| Crystal | Case | Theory | Remark | Intrinsic coercive field from the maximum slope of the switching path, forward [MV/cm] | Ec,int from the path's maximum slope, backward direction [MV/cm] |
|---|---|---|---|---|---|
| GaN (wurtzite), Y content 8.33% of cation sites | 0% biaxially strained (0001) film, disorder represented by a single Ga44Y4N48 SQS, concerted polarization flip through the flat-layered hexagonal structure | DFT-PBEsol | the same calculation in r2SCAN+rVV10 missed its lab check; real films switch at far lower fields | 39.3 | 39.3 |